Computed values

| formula | space group | method | remark | result |
|---|---|---|---|---|
| Nb₂PtSe₂S₄ | C2/m | r2SCAN+rVV10 | metallic, and in good metals electrons carry most of the heat | bulk over shear modulus 1.76; longitudinal sound speed 3.61 km/s; transverse sound speed 2.05 km/s; mean sound speed 2.28 km/s; Debye temperature 248 K; minimum lattice thermal conductivity 0.57 W/(m K) |
| Cs2Ag2ZrS4 | C222 | r2SCAN+rVV10 | - | electron density of states mass 0.60 m_e; effective density of conduction states at 300 K 1.2e+19 per cm³; distance to the next conduction band 0.61 eV; hole mass 1.0 m_e; hole density of states mass 2.5 m_e; effective density of valence states at 300 K 1e+20 per cm³ |